Computed values

| Crystal | Symmetry | System | Theory | Result |
|---|---|---|---|---|
| monoclinic GaAlAsSb | Cm, monoclinic | - | HSE06 | density of states within about 0.2 eV of the Fermi level 0.309 states/eV per atom; mean Fermi velocity 10.73 10⁵ m/s |
| monoclinic Fe12GaSn | P2/m, monoclinic | - | PBEsol | net magnetic moment 1.88 μB per atom |
| hexagonal Mg4Zn3 | P6/mmm, hexagonal | - | PBEsol | density of states within about 0.4 eV of the Fermi level 0.320 states/eV per atom |
| orthorhombic Ca4Cu3Al | Pmm2, orthorhombic | - | r2SCAN | density of states within about 0.4 eV of the Fermi level 0.626 states/eV per atom |
| tetragonal Mg6AgAl (100) | I4/mmm, tetragonal | 8.9 Å thick film | r2SCAN | mean distance to the nearest neighbour 2.914 Å; distance between the film's outermost nuclei 6.804 Å; shortest distance between two atoms 2.755 Å |
| Rb2TeCl2Br4 | I4/m | (101) surface, 6.1 Å film | HSE06 | calculated smallest direct gap 3.370 eV |
| tetragonal AgHg2BSe4 (100) | I-4, tetragonal | 8.6 Å thick film | r2SCAN | mean distance to the nearest neighbour 2.248 Å; distance between the film's outermost nuclei 8.917 Å; shortest distance between two atoms 2.052 Å |
| monoclinic Ga8Se3S5 | Cm, monoclinic | - | rev-vdW-DF2 | volume 23.0 Å³ per atom |
| orthorhombic K2NaFeO3 | Cmme, orthorhombic | substitutional As on the O site (next to 1 Fe), 1 out of 12 | HSE06 | calculated widest gap near the Fermi level 1.229 eV; calculated gap between filled and empty levels 1.229 eV; net spin moment of the cell 1 μB; largest spin moment on one atom 3.867 μB |
| TaMo2Se6 | Cm | - | optB88-vdW | calculated band gap 0.00 eV |
| LaAgPb | P63mc | - | PBEsol | volume 26.5 Å³ per atom |
| rock-salt TiN | Fm-3m | Pt substituting for Ti, 1 in 27 | PBEsol | density of states within about 0.4 eV of the Fermi level 0.449 states/eV per atom |
| orthorhombic Ga5AlP5Sb | Pmm2, orthorhombic | - | PBEsol+D3 | calculated widest gap near the Fermi level 0.828 eV; calculated gap between filled and empty levels 0.828 eV |
| In2PSb | P-1 | - | r2SCAN | density of states within about 0.4 eV of the Fermi level 0.287 states/eV per atom |
| CoCu6 | R-3m | - | r2SCAN | density of states within about 0.4 eV of the Fermi level 0.382 states/eV per atom; spin polarisation near the Fermi level -27.16 %; largest spin moment on one atom 1.874 μB |
| hexagonal VNbCSn | P-6m2, hexagonal | neutral vacancy on the vanadium sublattice, 32 atoms/cell | r2SCAN | mean outward shift of the defect site's first shell of neighbours 0.037 Å; largest shift of a host atom 0.109 Å |